Calculated properties

NiAs-type barium oxide (112̄0) surface, 11.2-Å-thick slab by HSEsol -> EA 0.60 eV; vs experiment: BaO (Fm-3m): electron affinity = 1.3 eV
In₃Sn (Pm3̄m, no. 221), V(In)[0], supercell of 32 atoms by r2SCAN -> average displacement of first-nearest-neighbor atoms away from the defect site -0.101 Å, maximum change in position of a host atom 0.157 Å
MgCu₂SiSTe₃ (Cm, no. 8) by r2SCAN -> isotropic shear modulus μ (Hill approximation) 24.44 GPa, Young's modulus (Voigt–Reuss–Hill average) 64.24 GPa, Poisson's ratio ν_H in the Hill approximation 0.314, polycrystalline longitudinal sound velocity 4.293 km s⁻¹, S-wave velocity of the polycrystalline material 2.235 km s⁻¹, Debye temperature Θ_D from the average sound velocity 253.9 K
Co₇Ge₃Si (P3m1, no. 156), Ni(Co) (next to 6 Co, 2 Ge and 3 Si), 1-in-21 replacement by r2SCAN (remark: doubtful) -> total spin magnetic moment of the cell 17.61 μB
distrontium silicide (Sr₂Si) (Pnma, no. 62) by HSE06 -> theoretical VBM–CBM gap 0.75 eV
Fe₃Al₂B₂ (100) surface (Cmmm, no. 65), 5.8-Å-thick slab by HSE12 -> theoretical VBM–CBM gap 0.00 eV
CsFeF₄ (P4/nmm, no. 129) by PBEsol (remark: not the ground state) -> formation energy -2.41 eV per atom
LiScTi₂O₆ (Pmc2₁, no. 26) by SevenNet-l3i5 (machine-learned potential) -> formation energy -3.05 eV per atom